| Compound | Space group | Theory | Remark | Energy of mixing from Cs2PbCdBr6 and Cs2PbCdCl6 in the P4/mmm structure [meV/atom] |
|---|---|---|---|---|
| orthorhombic CdPbCs2BrCl5 | Pmmm, #47 | r²SCAN | doubtful: the cell and its end members may not have kept one structure | -2.688 |